Calculated properties

hybrid DFT (HSE06) predicts that boron at the carbon position (B_{C}) in V4Au2CN [P-3m1] (1 in 4) has a D(E) averaged from about 0.4 eV below to about 0.4 eV above E_F of 0.468 states/eV per atom.